First-principles data

- monoclinic H2TeNF5 in P21: r²SCAN+D3(BJ) average electron effective mass 0.87 m₀
- monoclinic C4HN5 in P21/c: r²SCAN+D3(BJ) average electron effective mass 2.49 m₀
- orthorhombic C14H9I in Pnma, under an applied pressure of 6 GPa: rVV10 average electron effective mass 0.73 m₀
- orthorhombic sodium metatantalate in Cmcm: r2SCAN (remark: doubtful) average electron effective mass 0.48 m₀
- InBiSe2 in R3m, +1.5% uniaxial strain along [1-100], other dimensions held: rVV10 average electron effective mass 0.15 m₀
- RbLaSe2 in R-3m: PBEsol average electron effective mass 0.59 m₀
- monoclinic ZrCr2MnO8 in Cm: r2SCAN (remark: doubtful: the gap is so narrow that the bands may be inverted) average electron effective mass 2.40 m₀
- nitronium nitrate (nitrogen(V) oxide), under an applied pressure of 0.5 GPa: r²SCAN+D4 average electron effective mass 8.16 m₀
- tetragonal In4AlP3Sb2 in I-4m2: PBEsol (remark: doubtful: the gap is so narrow that the bands may be inverted) average electron effective mass 0.03 m₀
- scheelite-type yttrium vanadate, biaxially strained by +2.4% in the (100) plane, cell otherwise fixed: OFR2 (remark: doubtful) average electron effective mass 2.88 m₀
- rhombohedral YAlCO in R-3m: LAK average electron effective mass 0.41 m₀
- KCdCO3F in P-6m2, at 1.5 GPa: GLLB-SC average electron effective mass 0.49 m₀
- CaSnTe2 in P4/mmm: vdW-DF-cx average electron effective mass 0.10 m₀
- triclinic C30H12S4 in P-1: HSE06+D3(BJ) (remark: doubtful) average electron effective mass 1.91 m₀
- triclinic Cs2NaLi2Br5 in P-1: r2SCAN average electron effective mass 0.41 m₀
- orthorhombic Bi2Se3 in Pnma, +1.5% biaxial strain in the (001) plane: PBEsol average electron effective mass 0.18 m₀; vs observed: unstrained Bi2Se3 (trigonal, R-3m): electron mass = 0.15 m_e (density-of-states)
- trigonal strontium metaniobate in P-31m: HSE06 (remark: doubtful) average electron effective mass 1.53 m₀
- tetragonal Ba4Bi2S in I4/mmm, under an applied pressure of 1.5 GPa: r2SCAN (remark: doubtful: two programs disagree under PBEsol) average electron effective mass 0.28 m₀
- orthorhombic Lu2Cu2SrPbS6 in Amm2, +1.5% axial strain along [100] at fixed cross-section: r2SCAN (remark: doubtful) average electron effective mass 0.65 m₀
- trigonal Bi4As2Se3 in P-3m1: r²SCAN+D3(BJ) average electron effective mass 0.11 m₀
- HfSn5N8 in R-3m: PBEsol average electron effective mass 0.12 m₀
- rhombohedral CB4Cl6O in R3m, shear strain of +4.5% between the [11-20] and [0001] directions: TASK (remark: doubtful) average electron effective mass 5.28 m₀
- monoclinic PbMgSe2 in Cm: GAM average electron effective mass 0.23 m₀
- monoclinic C6H8Cl2N2Ni in P2/c: r²SCAN+rVV10 average electron effective mass 2.18 m₀
- monoclinic digallium trisulfide in Cm, -0.8% [001] uniaxial strain: GLLB-SC average electron effective mass 0.38 m₀
- wurtz-stannite AgCd2GaS4, biaxially strained by -4.5% in the (001) plane, cell otherwise fixed: r2SCAN average electron effective mass 0.17 m₀
- tetragonal Ba5Hf4O13 in I4/mmm, +2% [001] uniaxial strain: r2SCAN average electron effective mass 0.86 m₀
- tetragonal LiYO2 in P4/nmm: rev-vdW-DF2 average electron effective mass 0.56 m₀
- KLiNb2S6 in R3, +2% biaxial strain in the (10-10) plane: PBEsol (remark: doubtful) average electron effective mass 1.11 m₀
- orthorhombic ordered AlAs0.8Sb0.2 in Imm2: LDA average electron effective mass 0.32 m₀
- face-centered cubic argon, under an applied pressure of 6 GPa: HSE06+D3 average electron effective mass 0.47 m₀; vs observed: Ar (solid, Fm-3m) at ambient pressure: electron mass = 0.45 m_e (from Wannier series of methyl iodide impurity, impurity absorption spectra)
- C18H14O2Se2 in P-1, +3% biaxial strain in the (001) plane: r²SCAN+D4 (remark: doubtful) average electron effective mass 1.01 m₀